Calculated properties

| compound | symmetry | case | functional | result | experiment |
|---|---|---|---|---|---|
| AlVO4 | F-43m | S substituting for O, 1 in 16 | DFT-PBEsol | cell length a 7.822 Å; average nearest-neighbor distance at the 2-coordinate dopant site 2.212 Å; relative change in mean atomic volume -5.279 % | - |
| Hf6InN | R-3 | - | DFT-r2SCAN | cell length a 8.455 Å; unit-cell edge length c 7.604 Å | - |
| MnCoSb | Fm-3m | Si substituting for Sb (site 1 of 2), 1 in 8 | DFT-PBEsol | cell length a 11.29 Å; average nearest-neighbor distance at the 10-coordinate dopant site 2.632 Å; relative change in mean atomic volume -2.422 % | - |
| MgO | - | - | DFT-r2SCAN | cell length a 4.204 Å | a = 4.211 Å (periclase, powder, from nitrate calcined at 700 C, 90 nm crystallites) |
| MgZrTa2O8 | P2 | F_O defect (site 2 of 4), 1 of 16 replaced | DFT-HSE06 | cell length a 4.788 Å; cell parameter along the b axis 5.701 Å; unit-cell edge length c 5.142 Å; average nearest-neighbor distance at the 3-coordinate dopant site 2.198 Å; relative change in mean atomic volume 0.804 % | - |
| Cu2CdGeS2Te2 | C2 | Ag_Cd defect, 1 of 4 replaced | DFT-r2SCAN | cell length a 12.48 Å; cell parameter along the b axis 5.809 Å; unit-cell edge length c 5.837 Å; average nearest-neighbor distance at the 4-coordinate dopant site 2.651 Å; relative change in mean atomic volume -0.689 % | - |
| BiAlF6 | R-3 | - | DFT-r2SCAN | cell length a 5.195 Å; unit-cell edge length c 14.19 Å | - |
| PdTe2 | P-3m1 | Cd_Pd defect, 5.56% Cd doping | DFT-r2SCAN | cell length a 4.088 Å; unit-cell edge length c 5.249 Å; average nearest-neighbor distance at the 6-coordinate dopant site 2.914 Å; relative change in mean atomic volume 0.865 % | - |
| Y3Pd2Ga | P4/mmm | Zr_Y defect (8-fold site), 1 of 12 replaced | DFT-r2SCAN | cell length a 3.502 Å; unit-cell edge length c 10.62 Å; average nearest-neighbor distance at the 8-coordinate dopant site 2.878 Å; relative change in mean atomic volume -0.947 % | - |
| ScPo | P63/mmc | - | DFT-r2SCAN | cell length a 4.087 Å; unit-cell edge length c 7.770 Å; mass per unit volume 7.504 g/cc; mean nearest-neighbour distance 3.056 Å; minimum atomic pair distance r_min 3.056 Å | a = 4.206, c = 6.92 Å (anti-NiAs type, 298 K) |
| α-Ti3AlC2 | - | Sn_Ti defect (3-fold site), 1 of 24 replaced | DFT-r2SCAN | cell length a 3.075 Å; unit-cell edge length c 18.70 Å; average nearest-neighbor distance at the 3-coordinate dopant site 2.310 Å; relative change in mean atomic volume 0.761 % | - |
| Ag2Cu | C2/m | - | DFT-r2SCAN | cell length a 4.118 Å; cell parameter along the b axis 4.116 Å; unit-cell edge length c 16.44 Å | - |